Crystal  System  Method  Magnetisation integrated within the SiF₃ group's atomic spheres at t = 16.3 fs [μB]  Magnetisation integrated within the SiF₃ group's atomic spheres at t = 34.3 fs [μB]  Magnetisation integrated within the SiF₃ group's atomic spheres at t = 55.3 fs [μB]  Magnetisation integrated within the SiF₃ group's atomic spheres at t = 80.8 fs [μB]  Magnetisation integrated within the SiF₃ group's atomic spheres at t = 115.3 fs [μB]  Magnetisation integrated within the SiF₃ group's atomic spheres at t = 164.8 fs [μB]
dimerized Si₀.₅Ge₀.₅(100) (2×1) precovered with one H per dimer atom and loaded with an additional 3.3 HF per nm²  recoil ejection of SiF3 from the surface, 1.22 nm² cell, 0 K, one simulation of a 4.517 eV kick along the outward normal to the whole SiF₃ unit, which is anchored by 1 Si-Ge bond and whose Si sits 1.40 Å below the top atom  r2SCAN molecular dynamics  0.00  0.00  0.00  0.00  0.32  0.43